crystal & space group & system & method & defect formation energy [eV] \\
\hline
SnGe$_3$ & No. 156 & neutral H in an interstitial position (H$_\text{i}$), 36-atom cell, Ge-rich & DFT (r2SCAN) & 1.21 \\